Hf3ZrNb2N6 in P3m1 by DFT-PBE -> a 3.193 Å, c-axis length 15.56 Å
hcp In, Cd on a lattice site (CdIn), doped with 4.17% cadmium by DFT (r2SCAN) -> a 3.298 Å, c-axis length 5.605 Å, mean dopant-site bond length (CN = 12) 3.318 Å, volume change per atom -0.747 %
Ge3Si7 in Cm by DFT-PBEsol -> a 6.751 Å, cell parameter along the b axis 3.896 Å, c-axis length 16.05 Å
WMoO6 in Amm2 by rVV10 -> a 3.776 Å, cell parameter along the b axis 3.795 Å, c-axis length 14.35 Å, volumetric mass density 6.071 g cm⁻³, mean nearest-neighbour distance 1.818 Å, average spacing between adjacent layers 7.173 Å
WC-type TaC in P-6m2 by DFT (LDA) -> a 3.003 Å, c-axis length 2.842 Å
InGaSb2 in R3m by DFT-PBE -> a 4.547 Å, c-axis length 44.60 Å
rock-salt HfC, B-on-C substitution (BC), on 1 of 16 sublattice sites by DFT-PBE -> a 4.662 Å, mean dopant-site bond length (CN = 6) 2.364 Å, volume change per atom 0.640 %
Ti3W3Ir2 in Pmm2 by DFT (r2SCAN) -> a 4.936 Å, cell parameter along the b axis 5.041 Å, c-axis length 4.975 Å
BiSb3S3Te3, sheet by DFT-PBE -> a 4.148 Å, cell parameter along the b axis 7.183 Å, distance between the outermost atomic planes 7.185 Å
Pt3Ni5Si8 in Pm, Au-on-Ni substitution (AuNi) (site 5 of 5), on 1 of 10 sublattice sites by DFT-PBE -> a 5.392 Å, cell parameter along the b axis 3.492 Å, c-axis length 11.70 Å, mean dopant-site bond length (CN = 10) 2.682 Å, volume change per atom 2.319 %
NbWTe4 in P-6m2, Sc-on-Nb substitution (ScNb), on 1 of 4 sublattice sites by rev-vdW-DF2 -> a 3.621 Å, c-axis length 14.00 Å, mean dopant-site bond length (CN = 6) 2.861 Å, volume change per atom 1.857 %
CoNi3Si8 in Pm-3m, Ag-on-Ni substitution (AgNi), on 1 of 6 sublattice sites by DFT-PBE -> a 5.490 Å, mean dopant-site bond length (CN = 8) 2.516 Å, volume change per atom 4.758 %
MgO in R-3m, (111) biaxial strain, ε_∥ = -2.4% by DFT-PBE -> a 2.931 Å, c-axis length 7.414 Å
SbSeI in Pnma, Te-on-I substitution (TeI), doped with 25% tellurium by PBE+D3(BJ) -> a 8.587 Å, cell parameter along the b axis 4.012 Å, c-axis length 10.46 Å, mean dopant-site bond length (CN = 2) 2.953 Å, volume change per atom -2.188 %
hcp Ru in P63/mmc by DFT-PBEsol -> a 2.688 Å, c-axis length 4.249 Å, volumetric mass density 12.62 g cm⁻³, mean nearest-neighbour distance 2.631 Å, min. internuclear distance 2.631 Å; vs measured: a = 2.706, c = 4.282 Å (hcp, 293 K), density 12.4 g/cm³ (hexagonal)
TiMoSi4 in F222 by DFT-PBE -> a 4.690 Å, cell parameter along the b axis 8.284 Å, c-axis length 8.558 Å, volumetric mass density 5.117 g cm⁻³, mean nearest-neighbour distance 2.516 Å, min. internuclear distance 2.494 Å
L12 TiZn3 in Pm-3m by DFT-PBEsol -> a 3.856 Å; vs measured: a = 3.94 Å (L1_2)
Ti2SiGe in C2/m, In-on-Si substitution (InSi), doped with 25% indium by DFT (r2SCAN) -> a 5.767 Å, cell parameter along the b axis 7.675 Å, c-axis length 2.881 Å, mean dopant-site bond length (CN = 12) 2.867 Å, volume change per atom 3.207 %
Ga2Al2PSb3 in Pm, Sn-on-Sb substitution (SnSb) (site 3 of 3), doped with 16.7% tin by DFT-PBEsol -> a 7.000 Å, cell parameter along the b axis 4.119 Å, c-axis length 7.361 Å, mean dopant-site bond length (CN = 4) 2.636 Å, volume change per atom -0.365 %
TiCrC2 in R-3m by DFT-PBEsol -> a 2.930 Å, c-axis length 14.43 Å, volumetric mass density 5.753 g cm⁻³, mean nearest-neighbour distance 2.057 Å, average nearest-neighbor distance around Cr (CN = 6) 2.039 Å
MgHgSeTe in R3m, P-on-Se substitution (PSe), on 1 of 7 sublattice sites by DFT (r2SCAN) -> a 4.398 Å, c-axis length 21.91 Å, mean dopant-site bond length (CN = 4) 2.484 Å, volume change per atom -1.260 %
MgZn2O3 in P63mc by DFT (r2SCAN) -> a 3.251 Å, c-axis length 15.48 Å
TiSnS4 in C2/m by PBE+D3(BJ) -> a 12.68 Å, cell parameter along the b axis 3.523 Å, c-axis length 6.244 Å, β angle of the conventional unit cell 118.4 degrees
NbWMo2S8 in Pmm2, P-on-S substitution (PS) (site 4 of 4), on 1 of 16 sublattice sites by PBE+D3(BJ) -> a 3.190 Å, cell parameter along the b axis 11.88 Å, c-axis length 5.537 Å, mean dopant-site bond length (CN = 3) 2.433 Å, volume change per atom -0.418 %